| crystal | case | method | remark | oxygen-17 quadrupolar coupling C_Q [MHz] | η_Q |
|---|---|---|---|---|---|
| amorphous InGaZnO4 | O atom (bonded to 3 Ga; 2.70 Å from the defect) at an O vacancy holding one H (charge +1; as H on metal; the missing O was bonded to 1 In, 2 Ga and 1 Zn; nearest metals Ga at 1.9 Å, Zn at 2.1 Å, In at 2.3 Å, Ga at 2.5 Å and Ga at 2.9 Å) | r2SCAN meta-GGA | such values missed their lab check; a learned potential made the glass | 5.49 | 0.16 |